Calculated properties

When the K<sub>i</sub>–S<sub>O</sub> pair in alpha-quartz silicon dioxide (#154) is calculated with HSE06 hybrid DFT (remark: S_O–K_i(+1) is lower with its parts further apart; the host may rearrange around S_O–K_i(-1)), the transition level above valence band (+1/-1) is 6.25 eV and the transition level below conduction band (+1/-1) is 1.53 eV. When the H<sub>i</sub>–F<sub>S</sub> pair in 2H-molybdenum disulphide (#194) is calculated with r2SCAN meta-GGA, the transition level above valence band (+2/0) is -0.05 eV and the transition level above valence band (0/-1) is 0.86 eV. We ran DD-RSH-CAM on Cd vacancy in Ag2CdZn3Ga2S8 (P1) (remark: further charges may be stable) and found that its transition level above valence band (+2/0) is 0.82 eV, its transition level below conduction band (+2/0) is 2.47 eV, its transition level above valence band (0/-2) is 1.23 eV and its transition level below conduction band (0/-2) is 2.05 eV. We ran DD-RSH-CAM on In on Cd's site in MgCd3O4 (Pmmm) (site 2t at 0.5 0.5 0.24) (remark: further charges may be stable) and found that its transition level above valence band (+1/0) is 2.08 eV and its transition level below conduction band (+1/0) is 0.00 eV.